DFT results

crystal; space group; system; theory; result
rock-salt TiC; -; uniaxial strain ε = +1% along [111]; PBEsol; "mean density of states in a window of roughly ±0.2 eV centred on EF 0.150 states/eV per atom; mean carrier speed at the Fermi energy 5.480 10⁵ m/s; total energy per atom referenced to zero strain 1.236 meV per atom; axial stress under uniaxial loading (tensile positive) 4.130 GPa"
Ti2PtS2Se4; P3m1; -; r²SCAN+rVV10; "mean density of states in a window of roughly ±0.2 eV centred on EF 0.188 states/eV per atom; GH 26.48 GPa; polycrystalline Young's modulus (Hill) 64.96 GPa; elastic tensor component C11 139.5 GPa; elastic tensor component C12 37.01 GPa; elastic tensor component C13 15.84 GPa"
NiAuSn; I4/mmm; [100] axis strained by +1.5%, remaining dimensions unchanged; r²SCAN; "mean density of states in a window of roughly ±0.2 eV centred on EF 0.654 states/eV per atom; total energy per atom referenced to zero strain 2.015 meV per atom; axial stress under uniaxial loading (tensile positive) 2.331 GPa"
FeCu2Sn4; I4/mmm; -; r²SCAN; mean density of states in a window of roughly ±0.2 eV centred on EF 0.394 states/eV per atom